Formula	Symmetry	Method	Result
Sc4SnC2S	P-6m2	r²SCAN	PDOS(E<sub>F</sub>) of scandium 3d orbitals per eV per atom of Sc 0.28; PDOS(E<sub>F</sub>) of tin 5s orbitals per eV per atom of Sn 0.030; PDOS(E<sub>F</sub>) of tin 5p orbitals per eV per atom of Sn 0.30; PDOS(E<sub>F</sub>) of carbon 2p orbitals per eV per atom of C 0.015; PDOS(E<sub>F</sub>) of sulfur 3p orbitals per eV per atom of S 0.015
BiNpCl2F6	Pmmn	r²SCAN+rVV10	nearest-neighbour Np–F distance 2.03 angstrom; nearest-neighbour Bi–F distance 2.30 angstrom; nearest-neighbour Bi–Cl distance 2.48 angstrom
Al<sub>6</sub>AuPtLa<sub>2</sub>	#99	r²SCAN	density of states at the Fermi energy 0.40 per eV per atom
C<sub>7</sub>H<sub>8</sub>N<sub>2</sub>O	#15	r²SCAN+rVV10	average Bader volume per C atom 9.5 Å³; average Bader volume per H atom 5.8 Å³; average Bader volume per O atom 17.7 Å³; average Bader volume per N atom 14.2 Å³
C<sub>13</sub>H<sub>13</sub>BrN<sub>2</sub>O<sub>3</sub>	#2	r²SCAN	r2SCAN E<sub>g</sub> w/o SOC 4.14 eV
C7H4ClFO	P21/c	HSE	computed smallest direct gap 4.15 eV; computed E<sub>g</sub>^SOC 4.11 eV
Ca3V2Si3O12	P-1	r²SCAN+U	second-order elastic constant C<sub>44</sub> 80.4 GPa; second-order elastic constant C<sub>55</sub> 86.8 GPa; second-order elastic constant C<sub>66</sub> 81.1 GPa; second-order elastic constant C<sub>14</sub> 1.5 GPa; second-order elastic constant C<sub>15</sub> 1.3 GPa; second-order elastic constant C<sub>16</sub> -2.9 GPa
cobalt(II) antimonate	#162	r²SCAN+U	m<sub>e</sub>* 0.31 m_0
InZn<sub>3</sub>Ba<sub>4</sub>	#25	r²SCAN	cell volume per atom 36.5 Å³/atom
Zn<sub>4</sub>Rh<sub>5</sub>Sc	#123	r²SCAN	width of the hyperbolic frequency range 0.00 eV; average interband ε₂ between 800 and 2500 nm 26
MgGeSiO<sub>5</sub>	#15	r²SCAN	m<sub>e</sub>* 0.40 m_0
Pu<sub>2</sub>ThNa<sub>3</sub>Se<sub>6</sub>	#12	r²SCAN+rVV10	ρ × λ (worst axis) 430 ×10⁻¹⁶ Ω m²; current spin polarisation P 100 %
C8H6FKO3	P21/c	HSE	computed smallest direct gap 4.62 eV; computed E<sub>g</sub>^SOC 4.62 eV
manganese aluminum	#129	r²SCAN	Mn 3d orbital occupancy per atom 5.8; centre of gravity of the occupied Mn 3d states with respect to the Fermi energy -2.69 eV; Al 3p orbital occupancy per atom 2.4; centre of gravity of the occupied Al 3p states with respect to the Fermi energy -3.96 eV
Zn<sub>6</sub>NbHf	#123	r²SCAN	E<sub>f</sub> -0.21 eV atom⁻¹
CoHf<sub>2</sub>P<sub>2</sub>	#194	r²SCAN	maximum sphere-projected spin moment 0.69 Bohr magnetons